Computed values

ZnAl6Si2 in C2/m, spin-orbit: if heavy by r2SCAN => α²F-weighted log-average phonon energy from r2SCAN, including any correction for SOC 19.6 meV, London magnetic penetration depth of the defect-free crystal (r2SCAN plus any SOC correction) 26 nm, intrinsic coherence length ξ0 (r²SCAN, SOC-corrected where applicable) 164 nm, spread of the SC gap Δ(k) over the FS (r2SCAN, incl. any SOC correction) 31 %, electron–phonon coupling constant times mean square phonon energy (r2SCAN, including any spin–orbit correction) 424 meV²
Y4Be4Al3Si in P-6m2, spin-orbit: if heavy by r2SCAN => α²F-weighted log-average phonon energy from r2SCAN, including any correction for SOC 18.4 meV, London magnetic penetration depth of the defect-free crystal (r2SCAN plus any SOC correction) 60 nm, intrinsic coherence length ξ0 (r²SCAN, SOC-corrected where applicable) 50 nm, spread of the SC gap Δ(k) over the FS (r2SCAN, incl. any SOC correction) 62 %, electron–phonon coupling constant times mean square phonon energy (r2SCAN, including any spin–orbit correction) 506 meV²
Rh2B in P6_3/mmc, spin-orbit: if heavy by r2SCAN => α²F-weighted log-average phonon energy from r2SCAN, including any correction for SOC 20.2 meV, London magnetic penetration depth of the defect-free crystal (r2SCAN plus any SOC correction) 35 nm, intrinsic coherence length ξ0 (r²SCAN, SOC-corrected where applicable) 397 nm, spread of the SC gap Δ(k) over the FS (r2SCAN, incl. any SOC correction) 79 %, electron–phonon coupling constant times mean square phonon energy (r2SCAN, including any spin–orbit correction) 314 meV²
Ni2ZnIn in Fm-3m, spin-orbit: if heavy by r2SCAN => α²F-weighted log-average phonon energy from r2SCAN, including any correction for SOC 7.9 meV, λ⟨ω²⟩ 67 meV²